Simulation summary

r2SCAN+rVV10 run on cubic barium chloride (Fm-3m) finished: bulk over shear modulus = 2.57, longitudinal sound speed = 3.83 km/s, transverse sound speed = 1.94 km/s, mean sound speed = 2.17 km/s, Debye temperature = 203 K, minimum lattice thermal conductivity = 0.42 W/(m K)
r²SCAN run on V2PdPt9 (P4/mmm) (remark: metallic, and in good metals electrons carry most of the heat) finished: bulk over shear modulus = 2.59, longitudinal sound speed = 4.57 km/s, transverse sound speed = 2.31 km/s, mean sound speed = 2.59 km/s, Debye temperature = 313 K, minimum lattice thermal conductivity = 0.84 W/(m K)
r²SCAN run on Ni8Ga2Si (C2/m) (remark: metallic, and in good metals electrons carry most of the heat) finished: bulk over shear modulus = 3.30, longitudinal sound speed = 5.75 km/s, transverse sound speed = 2.67 km/s, mean sound speed = 3.01 km/s, Debye temperature = 404 K, minimum lattice thermal conductivity = 1.3 W/(m K)
r²SCAN run on LaIn(AsO4)2 (I-4) finished: bulk over shear modulus = 3.67, longitudinal sound speed = 5.70 km/s, transverse sound speed = 2.55 km/s, mean sound speed = 2.88 km/s, Debye temperature = 373 K, minimum lattice thermal conductivity = 1.1 W/(m K)
r²SCAN run on Ni2PtZn4 (I4/mmm) (remark: metallic, and in good metals electrons carry most of the heat) finished: bulk over shear modulus = 2.63, longitudinal sound speed = 4.79 km/s, transverse sound speed = 2.41 km/s, mean sound speed = 2.70 km/s, Debye temperature = 334 K, minimum lattice thermal conductivity = 0.92 W/(m K)
r2SCAN+U run on Nd4V5Si4O22 (P-1) finished: bulk over shear modulus = 2.04, longitudinal sound speed = 7.23 km/s, transverse sound speed = 3.94 km/s, mean sound speed = 4.39 km/s, Debye temperature = 577 K, minimum lattice thermal conductivity = 1.6 W/(m K)
r²SCAN run on LaPtCuIn5 (Imm2) (remark: metallic, and in good metals electrons carry most of the heat) finished: bulk over shear modulus = 2.35, longitudinal sound speed = 3.73 km/s, transverse sound speed = 1.94 km/s, mean sound speed = 2.18 km/s, Debye temperature = 229 K, minimum lattice thermal conductivity = 0.53 W/(m K)
r²SCAN run on CsBePO4 (cesium beryllium phosphate) (Pnma) finished: bulk over shear modulus = 1.65, longitudinal sound speed = 5.82 km/s, transverse sound speed = 3.37 km/s, mean sound speed = 3.74 km/s, Debye temperature = 460 K, minimum lattice thermal conductivity = 1.2 W/(m K)
r²SCAN run on SrCuCrS3 (P21/m) finished: bulk over shear modulus = 1.76, longitudinal sound speed = 5.21 km/s, transverse sound speed = 2.97 km/s, mean sound speed = 3.30 km/s, Debye temperature = 367 K, minimum lattice thermal conductivity = 0.87 W/(m K)
r²SCAN run on Sr3Au4P2 (C2/m) (remark: metallic, and in good metals electrons carry most of the heat) finished: bulk over shear modulus = 1.99, longitudinal sound speed = 3.63 km/s, transverse sound speed = 1.99 km/s, mean sound speed = 2.22 km/s, Debye temperature = 229 K, minimum lattice thermal conductivity = 0.51 W/(m K)
r²SCAN run on Sr4Mg3F14 (P-62m) finished: bulk over shear modulus = 2.14, longitudinal sound speed = 5.58 km/s, transverse sound speed = 2.99 km/s, mean sound speed = 3.34 km/s, Debye temperature = 421 K, minimum lattice thermal conductivity = 1.2 W/(m K)
r²SCAN run on Y2Cu6Al (P-3m1) (remark: metallic, and in good metals electrons carry most of the heat) finished: bulk over shear modulus = 3.12, longitudinal sound speed = 4.69 km/s, transverse sound speed = 2.22 km/s, mean sound speed = 2.50 km/s, Debye temperature = 296 K, minimum lattice thermal conductivity = 0.80 W/(m K)
r²SCAN run on Sc4Ni2InSi4 (C2/m) (remark: metallic, and in good metals electrons carry most of the heat) finished: bulk over shear modulus = 1.54, longitudinal sound speed = 6.74 km/s, transverse sound speed = 3.98 km/s, mean sound speed = 4.41 km/s, Debye temperature = 516 K, minimum lattice thermal conductivity = 1.3 W/(m K)
r²SCAN run on Ba3Ga2Al2 (Immm) (remark: metallic, and in good metals electrons carry most of the heat) finished: bulk over shear modulus = 2.00, longitudinal sound speed = 3.29 km/s, transverse sound speed = 1.80 km/s, mean sound speed = 2.01 km/s, Debye temperature = 185 K, minimum lattice thermal conductivity = 0.37 W/(m K)
r²SCAN run on Y6Ge2AsS3 (C2/m) (remark: metallic, and in good metals electrons carry most of the heat) finished: bulk over shear modulus = 1.45, longitudinal sound speed = 5.53 km/s, transverse sound speed = 3.31 km/s, mean sound speed = 3.66 km/s, Debye temperature = 381 K, minimum lattice thermal conductivity = 0.83 W/(m K)
r²SCAN run on CdS2O7 (P21/c) finished: bulk over shear modulus = 1.37, longitudinal sound speed = 3.44 km/s, transverse sound speed = 2.09 km/s, mean sound speed = 2.31 km/s, Debye temperature = 285 K, minimum lattice thermal conductivity = 0.73 W/(m K)